DFT results

The As–F complex ($\mathrm{As_{Si}}$–$\mathrm{F_{C}}$) in 4H-SiC (4H polytype, charge 0, C1 symmetry, atom: the defect's F, with 2 Si as neighbours) was studied in PBEsol at r2SCAN's lattice, where its single-atom (Einstein) wavenumber (stiffest axis, with all other atoms held) equals 625 cm-1.